monoclinic Rh7Ru5 (P2/m), Rh-site Ni (next to 5 Rh and 7 Ru), 1 of 14 replaced by GGA-PBEsol -> density of states N(E) averaged over approximately EF ± 0.4 eV 1.069 states/eV per atom
tetragonal Si2VZr2 (100) surface (P4/mbm), d_slab = 9.9 Å by SOGGA -> net magnetization 0.36 μB per atom
Co3AuSn2 (P-3m1), (10-10) surface, 11.2 Å film by LDA (remark: doubtful: it includes the strain energy of another functional's geometry) -> surface energy per unit area 2.01 J m⁻²
triclinic Ge2Li4O3S3 (P1) by SevenNet-l3i5+D3(BJ) (machine-learned potential) (remark: doubtful: it includes the strain energy of another functional's geometry) -> alloy formation enthalpy from the Imm2 parent compounds Li2GeO3 and Li2GeS3 117.1 meV/atom
cubic NiY2Zn (110) surface (Fm-3m), d_slab = 4.8 Å by r²SCAN -> average nearest-neighbor distance 2.656 angstrom, vertical distance between the film's topmost and bottommost nuclei 2.583 angstrom, closest atom–atom distance 2.578 angstrom
Ge2Mn2Zr, (100)-oriented slab, thickness ≈ 8 Å, indices referred to the ordered cell, Fe substituted for the outermost Mn by HSE -> density of states N(E) averaged over approximately EF ± 0.2 eV 0.441 states/eV per atom, degree of spin polarisation around EF -5.81 %, largest atomic spin magnetic moment 3.333 μ_B
monoclinic Ag2As2AuK3 (C2/m) by r²SCAN -> cell volume per atom 27.6 A^3/atom
Co2LaZn5, (010)-oriented slab, thickness ≈ 7 Å, indices referred to the ordered cell, Ag substituted for the outermost Zn by WC -> E_vac − EF 3.84 eV